Calculated properties

## amorphous multicomponent oxide with In, Ga and Zn cations in a mole ratio of 1:3:2, Zn atom (bonded to 6 O; to 4 O without the defect; 3.94 Å from the defect) at an O vacancy (charge 0; the missing O was bonded to 1 In and 2 Ga; nearest metals Ga at 1.5 Å, Ga at 1.6 Å, In at 2.7 Å, Zn at 3.3 Å and In at 3.5 Å)
LAK on r²SCAN geometries results
remark: such values missed their lab check; a learned potential made the glass
C_Q(⁶⁷Zn): -21.0 MHz

## the Σ43 (335)[1-10] symmetric tilt grain boundary in diamond-cubic Ge
HSE results
remark: not checked against measurements; may depend on the cell's size
interfacial energy of the grain boundary: 0.319 J/m2